Rb2CuP (Cmcm) by HSE06 => magnetic moment per atom 0.00 Bohr magnetons per atom
tetragonal Na2Hf2Sb2O (I4/mmm, tetragonal) by r2SCAN => enthalpy of formation -1.25 eV/atom